First-principles data

formula & case & method & remark & result \\
\hline
α-quartz SiO2(0001) with a silanol number of 9.7 OH/nm² (all geminal) & etch step (*O)2SiF(OH) + HCl(g) → (*O)2SiClF + H2O(g) (HCl replacing OH), cell area 1.44 nm² & r²SCAN+rVV10 & - & Δμ⊥ per cell (outward positive, post-step minus pre-step surface, any gas product gone) -0.02 e Å \\
clean Si(111)-2×2 with adatoms & reaction SiHCl3(g) → SiCl3* + H* (dissociative adsorption; SiCl3 goes to the Si rest atom and H to the Si adatom) at an adatom and the nearest rest atom (bare Si and bare Si), cell area 1.54 nm² & r²SCAN+rVV10 & - & Δμ⊥ per cell (TS minus unreacted surface, positive toward vacuum) -0.69 e Å; transition-state Hirshfeld charge of the reacting hydrogen atom -0.11 e; change in the cell's outward dipole (with the products adsorbed, from the surface before the step) -0.05 e Å \\
Ge(100)-(2×1), with one H on each dimer atom & etch step (*Ge)2(*GeH)GeH + H2O(g) + H2O(g) → (*Ge)2GeH(OH) + *GeH2 + H2O(g) (H2O breaking the Ge-Ge dimer bond, with a second H2O as the proton's relay), 1.28 nm² cell & r²SCAN+rVV10 & - & Δμ⊥ per cell (outward positive, post-step minus pre-step surface, any gas product gone) 0.08 e Å \\
amorphous Si3N4 with 4.3 F and 4.3 NH per nm² & etch step (*N)2SiF2 + HF(g) + HF(g) → (*N)SiF3 + *NH + HF(g) (HF breaking the Si-N back bond, with a second HF as the proton's relay; once the site has reacted with 1 HF), at the Si that starts bonded to F at 1.58, F at 1.58, N at 1.72 and N at 1.74 Å, whose 1.72 Å bond breaks, 1.16 nm² cell & r²SCAN+rVV10 & one patch of a glass that a learned potential made; one site of one small amorphous model; the saddle covers only part of the step; the surface is metastable, as it has a lower form & Δμ⊥ per cell (initial surface → TS, outward positive) -0.47 e Å; transition-state Hirshfeld charge of the reacting nitrogen atom -0.26 e; transition-state Hirshfeld charge of the reacting silicon atom 0.57 e \\
Si0.5Ge0.5(100)-(2×1), with one H on each dimer atom & etch step (*Si)GeH3 + *Si-H → *Si + *Si + GeH4(g) (GeH4 leaving, with a neighbour's H; once the site has reacted with 2 H2), at the Ge that starts bonded to H at 1.53, H at 1.53, H at 1.54 and Si at 2.39 Å, whose 2.39 Å bond breaks, 1.22 nm² cell & r²SCAN+rVV10 & one random arrangement of the alloy & Δμ⊥ per cell (initial surface → TS, outward positive) 0.03 e Å; transition-state Hirshfeld charge of the reacting germanium atom 0.21 e; transition-state Hirshfeld charge of the reacting hydrogen atom -0.08 e \\